Simulation summary

Calculations on a Σ3(110) twist grain boundary in Mo with S substituted at the loose site with r2SCAN yield a mean segregation energy ΔE_seg per point defect of -0.99 eV, a specific grain-boundary energy of -0.0600 J m⁻² and a grain boundary excess volume of 0.660 Å.
With r2SCAN, we obtain for a (101̄1) Ru grain boundary containing one C atom in each of interstitial voids 1 and 2 a mean segregation energy ΔE_seg per point defect of -0.5 eV and a grain boundary excess volume of 0.993 Å.